Calculated properties

rev-vdW-DF2 predicts that SiH3SiH2 on Ru(10-11) (remark: some starts fell apart, so it may be short-lived) has a closest Si(ads)–Ru(surf) contact of 2.35 Å, a closest H(ads)–Ru(surf) contact of 1.73 Å, a longest Si–H bond in the adsorbed species of 1.76 Å and a Si-Si bond length of the adsorbed species of 2.34 Å.

rev-vdW-DF2 gives SiH2 adsorbed on Ru/Si-terminated CsCl-type RuSi(110) a closest Si(ads)–Ru(surf) contact of 2.46 Å, a shortest adsorbate-surface Si-Si bond length of 2.91 Å and an intramolecular Si–H bond length of the adsorbed species of 1.50 Å.

vdW-DF2 predicts that SiH4 adsorbate on a clean RuAl(110) substrate (coverage 1.00 per nm², reacted: split into SiH2 (on Ru) and 2 × H (on Ru), 2 Si-H bonds opened) has a shortest bond length between an Si atom of the adsorbate and an Ru atom of the surface of 2.46 Å.